Simulation summary

We ran DFT-r2SCAN on BiSF in P63mc and found that its hole eff. mass (ab plane) is 1.3 m₀ and its effective hole mass along the crystallographic c axis is 0.49 m₀.